Crystal, Space group, Method, Result
Nb₃W₂Mo₂, "P1̄, #2", r2SCAN, resistivity times mean free path along worst axis 9.03 ×10⁻¹⁶ Ω m²
CsLiMnCl₆, "P312, #149", r2SCAN+U+rVV10, mean spins with what they induce (Mn) 3 μB
Y₃Ni₂Rh₂Si₄, "Immm, #71", r2SCAN, interband ε2 (3 eV) 9.2; interband ε2 (5 eV) 8.5
EuSnSbO6, P312, r2SCAN, magnetisation 0.57 T